Computed values

r²SCAN-D4//ωB97X-D3(BJ) predicts that the gas-phase dissociative electron attachment e⁻ + Ta(NtBu)(NH2)3 → Ta(NH2)3 + NtBu⁻ (remark: not checked against measurements) has an Eth (thermochemical, 0 K) of 5.85 eV.

ωB97M-V//ωB97X-D3(BJ) predicts that the electron-induced dipolar dissociation of gaseous InH2Cl into H⁻ and InHCl⁺ (remark: not checked against measurements) has an Eth (thermochemical, 0 K) of 9.55 eV.

PBE0-D3(BJ)//ωB97X-D3(BJ) predicts that the gas-phase dissociative electron attachment e⁻ + GeH2(iPr) → GeH2⁻ + iPr (remark: not checked against measurements) has an Eth (thermochemical, 0 K) of 0.73 eV.

ωB97M-V//ωB97X-D3(BJ) gives the SiCl2(NiPr2)⁺ + Cl + 2e⁻ channel in electron ionization of gaseous SiCl3(NiPr2) (remark: not checked against measurements) an Eth (thermochemical, 0 K) of 11.14 eV.

ωB97M-V//ωB97X-D3(BJ) predicts that the electron-induced dipolar dissociation of gaseous SiCl(NH2) into Cl⁻ and Si(NH2)⁺ (remark: not checked against measurements) has an Eth (thermochemical, 0 K) of 7.65 eV.

ωB97M-V//ωB97X-D3(BJ) gives the gas-phase dissociative electron attachment e⁻ + InCl(NH2)2 → In(NH2)2⁻ + Cl (remark: not checked against measurements) an Eth (thermochemical, 0 K) of 2.28 eV.

B2GP-PLYP-D3(BJ)//ωB97X-D3(BJ) predicts that the reaction OCH2CF3(g) + e⁻ → CF3⁻(g) + HCHO(g) (parent molecule: 2,2,2-trifluoroethoxyl radical) (remark: not checked against measurements) has an Eth (thermochemical, 0 K) of -0.94 eV.

B2GP-PLYP-D3(BJ)//ωB97X-D3(BJ) predicts that the dipolar dissociation (DD) channel e⁻ + As(SH)2 → [SH]⁻ + [As(SH)]⁺ + e⁻ (gas phase) (remark: not checked against measurements) has an Eth (thermochemical, 0 K) of 8.46 eV.

r²SCAN-D4//ωB97X-D3(BJ) predicts that the gas-phase ion-pair formation e⁻ + Ru(allyl)I(CO)3 → RuI(CO)3⁻ + allyl⁺ + e⁻ (remark: not checked against measurements) has an Eth (thermochemical, 0 K) of 7.68 eV.

r²SCAN-D4//ωB97X-D3(BJ) gives the gas-phase dissociative ionization e⁻ + Fe(allyl)2 → Fe(allyl)⁺ + allyl + 2 e⁻ (remark: not checked against measurements; a ground state's spin is unsure) an Eth (thermochemical, 0 K) of 9.97 eV.

r²SCAN-D4//ωB97X-D3(BJ) predicts that dissociative electron attachment to gas-phase MoO2S yielding MoOS⁻ + O (remark: not checked against measurements) has an Eth (thermochemical, 0 K) of 3.72 eV.

CCSD(T)//ωB97X-D3(BJ) gives the gas-phase dissociative electron attachment e⁻ + InCl(OiPr) → InCl + OiPr⁻ (remark: not checked against measurements) an Eth (thermochemical, 0 K) of -0.65 eV.